Simulation summary

According to HSE06, neutral interstitial Ag in monoclinic La2YAg (C2/m, no. 12) (supercell size: 32 atoms, reference: pure elements) (remark: doubtful: it includes the strain energy of another functional's geometry) has an E_form of 0.33 eV.